First-principles data

BEEF-vdW gives InOSm3 [Pm-3m] a net spin moment of 3.6 Bohr magnetons per atom.

r²SCAN+SOC gives IrTi3 [Fm-3m] (remark: not the ground state) a net spin moment of 0.7 Bohr magnetons per atom.

r2SCAN meta-GGA gives Co2Ge2U [I4/mmm] (+1.6% biaxial strain in the (001) plane) a net spin moment of 0.8 Bohr magnetons per atom.

DFT (PBEsol) predicts that Co3RuAg6Cu6 [Pm] (-0.5% uniaxial strain along [100]) has a net spin moment of 0.3 Bohr magnetons per atom.

Experiment gives AlCuNd (P-62m) a saturation moment per atom of 0.6 μB (Fe2P type, printed per rare-earth atom). DFT (PBEsol) gives AlCuNd [P-62m] a net spin moment of 1.1 Bohr magnetons per atom.

HISS gives NiCo2HfO6 [R3] (+0.8% biaxial strain in the (0001) plane) a net spin moment of 0.2 Bohr magnetons per atom.

DFT (PBEsol) gives FeIr3 [Cmcm] a net spin moment of 0.0 Bohr magnetons per atom.

HSE06 hybrid DFT predicts that Sr2HfNiO6 [P4/mmm] (-1.5% biaxial strain in the (110) plane) has a net spin moment of 0.0 Bohr magnetons per atom.

TASK predicts that rhombohedral FHoO has a net spin moment of 1.3 Bohr magnetons per atom.

N12 gives Co3PtNi2 [P3m1] a net spin moment of 1.0 Bohr magnetons per atom.

DFT (PBEsol) gives CoO6Sr2W [Fm-3m] (-0.8% biaxial strain in the (001) plane) a net spin moment of 0.3 Bohr magnetons per atom.

r²SCAN+rVV10 gives TiReS4 [P-3m1] a net spin moment of 0.1 Bohr magnetons per atom.

DFT-LDA gives Cu3MnPt4 [Pmmm] a net spin moment of 0.5 Bohr magnetons per atom.

DFT (PBEsol) gives B2Si2U3 [I4/mmm] a net spin moment of 0.2 Bohr magnetons per atom.

rev-vdW-DF2 gives ClCr2ISe2 [Pmm2] a net spin moment of 1.0 Bohr magnetons per atom.

PBEsol+SOC predicts that CePt2Zn3 [P6/mmm] has a net spin moment of 0.0 Bohr magnetons per atom.